Computed values

According to r2SCAN+rVV10 on rev-vdW-DF2 geometries, an ordered monolayer of the silanetriol C6H8O3Si (O-H* + R-Si(OH)3 → O-Si(OH)2R* + H2O, R = phenyl) on (0001)-oriented α-Al2O3 with a hydroxylated surface (15.3 bridging OH sites/nm²) (remark: not checked against measurements; the silanes aren't cross-linked; a small difference, which magnifies errors) has an incremental reaction energy per added molecule (3.41 → 5.11 nm⁻², negative if exothermic) of 1.9 eV.
At the r2SCAN+rVV10 on rev-vdW-DF2 geometries level, an ordered monolayer of the thiol C8H18S (R-SH → RS* + H*, R = octyl, H* on a surface anion) on bare rutile SnO2(110) (remark: not checked against measurements; sensitive to the slab's thickness; a small difference, which magnifies errors) shows an incremental reaction energy per added molecule (2.33 → 3.11 nm⁻², negative if exothermic) of -2.1 eV.
At the optB88-vdW on rev-vdW-DF2 geometries level, an ordered monolayer of the aminosilane C22H49NSi (O-H* + R-SiMe2(NMe2) → O-SiMe2R* + HNMe2, R = octadecyl) on 4H-SiC(0001), with one OH on each top Si atom (remark: not checked against measurements; on the hexagonally stacked one of this polytype's two terraces; a small difference, which magnifies errors) shows an incremental reaction energy per added molecule (2.04 → 2.44 nm⁻², negative if exothermic) of -1.5 eV and an incremental reaction energy per added molecule (2.44 → 3.05 nm⁻², negative if exothermic) of -1.9 eV.
According to rev-vdW-DF2//r2SCAN+rVV10, an inhibitor layer of tris(dimethylamino)(methyl)silane (bound by SiMe(NMe2)3 → SiC7H20N3* + ½ H2) on bare Cu(111) (1.48 nm² cell) (remark: r2SCAN+rVV10 missed its lab check on layers' densities and losses; this layer may not form) has a stepwise reaction energy per added molecule for a coverage increase from 0 to 0.7 molecules/nm² of 0.24 eV and a stepwise reaction energy per added molecule for a coverage increase from 0.7 to 1.3 molecules/nm² of -0.34 eV.
According to optB88-vdW//r2SCAN+rVV10, an inhibitor layer of hexamethyldisilazane (bound by SiMe3(NHSiMe3) → Si2C6H18N* + ½ H2) on clean (110) surface of tungsten (in-plane cell area 1.48 nm²) (remark: r2SCAN+rVV10 missed its lab check on layers' densities and losses) has a stepwise reaction energy per added molecule for a coverage increase from 0 to 0.7 molecules/nm² of -1.28 eV and a stepwise reaction energy per added molecule for a coverage increase from 0.7 to 1.3 molecules/nm² of -1.20 eV.
According to optB88-vdW//r2SCAN+rVV10, an inhibitor layer of hexanethiol (bound by HexSH → C6H13S* + ½ H2) on bare Ru(0001) (1.57 nm² cell) (remark: r2SCAN+rVV10 missed its lab check on layers' densities and losses) has a stepwise reaction energy per added molecule for a coverage increase from 3.8 to 4.4 molecules/nm² of -2.62 eV, a stepwise reaction energy per added molecule for a coverage increase from 4.4 to 5.1 molecules/nm² of -2.04 eV, a stepwise reaction energy per added molecule for a coverage increase from 5.1 to 5.7 molecules/nm² of -2.10 eV and a stepwise reaction energy per added molecule for a coverage increase from 5.7 to 6.3 molecules/nm² of 0.06 eV.
At the optB88-vdW//r2SCAN+rVV10 level, an inhibitor layer of diethyl sulfide (bound by Et2S → C2H5S* + C2H5*) on pristine TiN(100) (in-plane cell area 1.78 nm²) (remark: r2SCAN+rVV10 missed its lab check on layers' densities and losses) shows a stepwise reaction energy per added molecule for a coverage increase from 0 to 0.6 molecules/nm² of -1.43 eV, a stepwise reaction energy per added molecule for a coverage increase from 0.6 to 1.1 molecules/nm² of -1.50 eV, a stepwise reaction energy per added molecule for a coverage increase from 1.1 to 1.7 molecules/nm² of -1.47 eV and a stepwise reaction energy per added molecule for a coverage increase from 1.7 to 2.2 molecules/nm² of -1.20 eV.
According to r2SCAN+rVV10, an inhibitor layer of butylphosphonic acid (bound by BuPO3H2 + OH* → PC4H10O3* + H2O) on OH-terminated amorphous SiO2 (4.1 OH nm⁻²) (in-plane cell area 1.45 nm²) (remark: this method missed its lab check on layers' densities and losses; one patch of a glass that a learned potential made; the reference surface relaxed to a lower form; the slab has a lower form) has a stepwise reaction energy per added molecule for a coverage increase from 0 to 0.7 molecules/nm² of -1.00 eV, a stepwise reaction energy per added molecule for a coverage increase from 0.7 to 1.4 molecules/nm² of -0.56 eV, a stepwise reaction energy per added molecule for a coverage increase from 1.4 to 2.1 molecules/nm² of -0.51 eV, a stepwise reaction energy per added molecule for a coverage increase from 2.1 to 2.8 molecules/nm² of -0.94 eV, a stepwise reaction energy per added molecule for a coverage increase from 2.8 to 3.4 molecules/nm² of -0.65 eV and a stepwise reaction energy per added molecule for a coverage increase from 3.4 to 4.1 molecules/nm² of 0.33 eV.